Simulation summary

formula; space group; case; functional; remark; result
tetragonal Gd₂AlO₃N; I4mm, #107; -; DFT (r2SCAN); -; calculated band gap 1.6 eV
monoclinic Sr₂CeOsO₆; P2₁/c, #14; (010) face, on: cation; DFT (r2SCAN); with the H2O split; "adsorption energy of H2O on a metal or metalloid ion -1.80 eV; adsorption energy of CO on a metal or metalloid ion less that of H2O -1.15 eV"
ZnGaPS; Pmm2; -; DFT (r2SCAN); -; formation energy -0.7 eV/atom
tetragonal Ga₄SnSb₂Te; I4̄2m, #121; -; HSEsol; -; volume 29 Å³/atom
cubic Y₆Cu₂₃; Fm3̄m, #225; -; DFT (r2SCAN); -; formation energy -0.2 eV/atom
tetragonal MgHg₄SeS₄; I4̄, #82; -; DFT (r2SCAN); -; bulk modulus 57 GPa
Ti28CuC24; R-3; no spin; DFT (r2SCAN); -; "density 4.84 g/cm³; cohesive energy 6.92 eV/atom; states at Fermi level 0.216 per eV per atom"
Ta2BC; Cmcm; -; DFT (r2SCAN); -; volume 11 Å³/atom
orthorhombic Ba₂ZnSe₃; Pnma, #62; -; hybrid DFT (HSE06); -; calculated band gap 2.6 eV
Mg30SnSe32; Amm2; -; r²SCAN+rVV10; -; volume 21 Å³/atom
monoclinic Sr₃SnNb₈O₂₄; C2, #5; -; DFT (r2SCAN); -; "shear modulus 52 GPa; Young's modulus 134 GPa"
orthorhombic Pt₂B; Cmcm, #63; (010) face; r²SCAN+rVV10; -; work function 5.3 eV
hexagonal Fe₆Si₂P; P6̄2m, #189; -; DFT (r2SCAN); -; volume 11 Å³/atom
tetragonal Sc₄Os₃In; P4/mmm, #123; (210) face; DFT (r2SCAN); -; surface energy 1.9 J/m2
monoclinic Ti₇O₉; C2/m, #12; (201) face, on: cation; r²SCAN+U; -; adsorption energy of CO on a metal or metalloid ion -1.40 eV
orthorhombic Hf₂N₂Te; Immm, #71; -; DFT (r2SCAN); -; volume 19 Å³/atom
Zr15Ag2Hg2Sb; P42/m; (120) surface; r²SCAN+rVV10; -; surface energy 2.0 J/m2
BiIn2O2F5; Pnma; -; r²SCAN+rVV10; -; formation energy -2.4 eV/atom
orthorhombic K₂MgAu₉; Pmm2, #25; -; DFT (PBEsol); -; "shear modulus 32 GPa; Young's modulus 85 GPa"
monoclinic Hf₂₆N₃₅; C2/m, #12; -; DFT (r2SCAN); -; volume 13 Å³/atom
tetragonal NbZn₂Al; P4/mmm, #123; -; RPA on RPBE's orbitals, for r²SCAN's lowest face; -; surface energy by the RPA 2.04 J/m²
monoclinic Li₃Ag₁₄IBr₁₈; Cm, #8; -; DD-RSH-CAM with spin-orbit coupling; -; calculated band gap 3.1 eV
monoclinic BiAs₃O₆; Pc, #7; -; DFT (r2SCAN); -; formation energy -1.3 eV/atom
monoclinic Na₄RuIr₃Ge₄; Pm, #6; -; DFT (r2SCAN); -; bulk modulus 109 GPa
monoclinic LiAuO₂; C2/m, #12; -; DFT (r2SCAN); -; "density 8.68 g/cm³; energy above competing phases 83 meV/atom; cohesive energy 3.58 eV/atom"
triclinic (N₂O)(SO₂F₂)₃; P1, #1; (101) face; r²SCAN+rVV10; -; surface energy 0.1 J/m2
cubic Sc₆Nb₂C₇H; Fm3̄m, #225; -; DFT (r2SCAN); -; magnetic moment 0.0 μB/atom
monoclinic BaMn(PO₄)₂; C2/m, #12; -; r²SCAN+U; -; volume 13 Å³/atom
triclinic Lu₄Ta₁₂O₃₅S; P1, #1; -; r²SCANh; -; calculated band gap 3.2 eV
monoclinic Tl₆Cd₂Br₃Cl₇; Pm, #6; -; G0W0 with spin-orbit coupling; -; calculated band gap 3.7 eV
triclinic MgHf₁₅C₈N₈; P1, #1; (001) face; DFT-LDA; -; surface energy 1.8 J/m2
orthorhombic InGaAs₂; Pmc2₁, #26; -; the study of doping limits (r²SCAN+rVV10, against HSE06's band edges); -; "p-type doping limit above the valence-band top -0.96 eV; n-type doping limit below the conduction-band bottom -0.69 eV"